Calculated properties

rev-vdW-DF2 gives Pb3Se2Te(010) [C2/c] (13.2 Å slab) an electron affinity (EA) of 4.2 eV.